DFT (r2SCAN) predicts that ordered InSb0.25P0.75 (P-43m) has a lattice parameter a of 6.069 Å, a mass density of 5.008 g/cm3, a mean nearest-neighbour (NN) spacing of 2.610 Å, a shortest In–neighbor distance in the first coordination shell of 2.589 Å and a distance from In to its farthest first-shell neighbor of 2.751 Å.

DFT-PBEsol gives ordered Si3.5Ge1.5C2 (R3m) (at 3 GPa) a lattice parameter a of 3.002 Å, a lattice parameter c of 73.37 Å, a mass density of 4.024 g/cm3 and a mean nearest-neighbour (NN) spacing of 2.048 Å.

DFT-PBEsol gives ordered Cd0.25Zn0.75S (P3m1) a lattice parameter a of 3.854 Å, a lattice parameter c of 12.74 Å, a mass density of 4.426 g/cm3, a mean nearest-neighbour (NN) spacing of 2.339 Å, a shortest Cd–neighbor distance in the first coordination shell of 2.464 Å and a distance from Cd to its farthest first-shell neighbor of 2.501 Å.

rev-vdW-DF2 gives PbSnI4 (R-3m) (+0.5% (0001) biaxial strain) a lattice parameter a of 4.549 Å, a lattice parameter c of 42.06 Å, a mass density of 5.509 g/cm3, a mean nearest-neighbour (NN) spacing of 3.230 Å, a shortest Sn–neighbor distance in the first coordination shell of 3.212 Å and a distance from Sn to its farthest first-shell neighbor of 3.212 Å.